Computed values

* Au₄LaMg₂Zn [R3̄m, no. 166], (112̄0)-oriented surface, d_slab = 9.0 Å: GGA-PBEsol E_surf 1.00 J m⁻²
* Al₂CuPt₃ [P4/mmm, no. 123], (110)-oriented surface, d_slab = 6.0 Å: GGA-PBEsol E_surf 1.83 J m⁻²
* Ag₂SrZn [R3̄m, no. 166], (112̄0)-oriented surface, d_slab = 4.5 Å: GGA-PBEsol E_surf 0.77 J m⁻²
* KTlAu2Te2 [P-3m1], (11-20) surface, 9.3 Å film: PET-MAD-S 1.6 (machine-learned potential) E_surf 0.21 J m⁻²
* InPd₃ [Pm3̄m, no. 221], (311)-oriented surface, d_slab = 7.2 Å: vdW-DF-C09 (remark: doubtful: it includes the strain energy of another functional's geometry) E_surf 1.88 J m⁻²
* Au₈Cu [I4/mmm, no. 139], (001)-oriented surface, d_slab = 7.9 Å: MACE-MPA-0 (machine-learned potential) E_surf 0.91 J m⁻²
* AlCr₄Nb₅ [P4/mmm, no. 123], (101)-oriented surface, d_slab = 12.2 Å: r2SCAN meta-GGA E_surf 2.21 J m⁻²
* BPdPt₂ [Cmcm, no. 63], (100)-oriented surface, d_slab = 5.1 Å: HSE12s (remark: doubtful: it includes the strain energy of another functional's geometry) E_surf 1.53 J m⁻²
* CoTi [Cmcm, no. 63], (001)-oriented surface, d_slab = 4.0 Å: HSE12 (remark: doubtful: it includes the strain energy of another functional's geometry) E_surf 2.45 J m⁻²
* InPtRhSc [I4̄m2, no. 119], (100)-oriented surface, d_slab = 6.4 Å: r2SCAN meta-GGA E_surf 1.57 J m⁻²
* LaTl5S4 [C2/m], (110) surface, 8.1 Å film: r2SCAN meta-GGA E_surf 0.39 J m⁻²
* Mo₂Nb₆Ta [C2/m, no. 12], (100)-oriented surface, d_slab = 4.9 Å: HSEsol (remark: doubtful: it includes the strain energy of another functional's geometry) E_surf 3.06 J m⁻²
* C14 Laves phase ScTc₂ [P6₃/mmc, no. 194], (101̄0)-oriented surface, d_slab = 13.5 Å: GGA-PBEsol E_surf 2.37 J m⁻²
* Cd₂Hg [I4/mmm, no. 139], (001)-oriented surface, d_slab = 4.3 Å: r2SCAN meta-GGA E_surf 0.64 J m⁻²
* CFSr [C2/m, no. 12], (010)-oriented surface, d_slab = 4.1 Å: r2SCAN meta-GGA E_surf 0.63 J m⁻²
* In₆LaY₂ [P6/mmm, no. 191], (101̄0)-oriented surface, d_slab = 14.7 Å: DFT-LDA (remark: doubtful: it includes the strain energy of another functional's geometry) E_surf 0.91 J m⁻²
* Ca2SnSe4 [Pbam], (010) surface, 17.5 Å film: GGA-PBEsol E_surf 0.62 J m⁻²
* W5Ir4Ni [P4/mmm], (110) surface, 7.7 Å film: HSE06 hybrid DFT (remark: doubtful: it includes the strain energy of another functional's geometry) E_surf 3.63 J m⁻²
* C₅Ta₃V₂ [C2/m, no. 12], (100)-oriented surface, d_slab = 8.9 Å: GGA-PBEsol E_surf 3.56 J m⁻²
* CaCuIn [P6̄2m, no. 189], (101̄0)-oriented surface, d_slab = 12.7 Å: DFT-LDA (remark: doubtful: it includes the strain energy of another functional's geometry) E_surf 1.05 J m⁻²
* Al₃PtTa₂ [P6₃/mmc, no. 194], (101̄0)-oriented surface, d_slab = 13.4 Å: SOGGA (remark: doubtful: it includes the strain energy of another functional's geometry) E_surf 2.36 J m⁻²
* Pt₂ScY [Fm3̄m, no. 225], (110)-oriented surface, d_slab = 4.8 Å: r2SCAN meta-GGA E_surf 1.05 J m⁻²
* F₆KRh [R3̄, no. 148], (112̄0)-oriented surface, d_slab = 3.7 Å: GGA-PBEsol E_surf 0.08 J m⁻²
* Al₅Pt₄Rh [P4/m, no. 83], (110)-oriented surface, d_slab = 19.1 Å: HSE06 hybrid DFT (remark: doubtful: it includes the strain energy of another functional's geometry) E_surf 1.74 J m⁻²
* Ba2PtCuZn6 [R-3m], (11-20) surface, 9.9 Å film: r2SCAN meta-GGA E_surf 0.85 J m⁻²
* MgC₂ (magnesium acetylide) [P4₂/mnm, no. 136], (110)-oriented surface, d_slab = 5.5 Å: PET-MAD-S 1.6 (machine-learned potential) E_surf 0.82 J m⁻²
* MnNb₂Ta₂ [I4/mmm, no. 139], (110)-oriented surface, d_slab = 8.9 Å: r2SCAN meta-GGA E_surf 2.52 J m⁻²
* Mn3N2 [R-3c], (0001) surface, 9.1 Å film: r2SCAN meta-GGA E_surf 1.14 J m⁻²
* CsTl4I5 [Immm], (010) surface, 10.6 Å film: GGA-PBEsol E_surf 0.08 J m⁻²
* Al₃FeSc₄ [P4/mmm, no. 123], (110)-oriented surface, d_slab = 11.3 Å: SevenNet-0 (machine-learned potential) E_surf 1.24 J m⁻²
* AsMgPd₂ [Pnma, no. 62], (001)-oriented surface, d_slab = 11.2 Å: r2SCAN meta-GGA E_surf 1.00 J m⁻²
* FeAu4 [I4/mmm], (101) surface, 8.4 Å film: r2SCAN meta-GGA E_surf 1.17 J m⁻²